Computed values

Compound, Case, Theory, Remark, Lowest harmonic frequency in the band [1/cm], Highest harmonic frequency in the band [1/cm], Harmonic vibrational frequency for an electric field normal to the surface [1/cm], Harmonic vibrational wavenumber for polarisation in the surface plane [1/cm]
α-cristobalite SiO₂(101) slab bearing 4.9 single silanols (≡Si-OH) per square nanometer of surface, "band of the bend of CH bonded to two C and Hf (the 5th highest in wavenumber of 6 such; 4 modes per cell) at the reacting site before the step O-Hf(C5H5)2Cl* + H2O → O-Hf(C5H5)2(OH)* + HCl (earlier: HfCp2Cl2 binds at O-H and loses Cl as HCl), in-plane cell area of 1.6 nm²", r2SCAN+rVV10, such values missed their lab check in r2SCAN+rVV10, 919, 960, 922, 927